Computed values

When CsMgUBr6 in P-31c, No. 163 is calculated with DFT-HSE06, the calculated least direct gap is 3.01 eV.
When Ba3Ag2Au4 in C2/m, No. 12 is calculated with DFT-r2SCAN, the plasma frequency is 3.64 eV, the rms Fermi velocity is 7.05 ×10⁵ m/s, the resistivity times mean free path is 27.0 ×10⁻¹⁶ Ω m², the lowest plasma frequency is 2.82 eV, the highest plasma frequency is 4.08 eV and the resistivity times mean free path along best axis is 22.0 ×10⁻¹⁶ Ω m².